Simulation summary

DFT-r2SCAN predicts that Ni3IrSb8 (P2/m) has a bulk modulus of 102 GPa.
DFT-r2SCAN gives Yb2MgSi2 (P4/mbm) a bulk modulus of 62 GPa.
r²SCAN+rVV10 gives C4H8N4 (P2_1/c, No. 14) a bulk modulus of 13 GPa.
DFT-r2SCAN predicts that La3Si2 (P4/mbm, No. 127) has a bulk modulus of 58 GPa.
DFT-r2SCAN gives ordered Zr3In0.75Ga0.25 (P4/mmm, No. 123) a bulk modulus of 101 GPa.
DFT-r2SCAN gives ScNiCu (Cmcm) a bulk modulus of 126 GPa.
DFT-r2SCAN gives ordered MnCo2Ge0.25Si0.75 (R-3m, No. 166) a bulk modulus of 231 GPa.
DFT-r2SCAN gives CuV3O8 (P-1, No. 2) a bulk modulus of 58 GPa.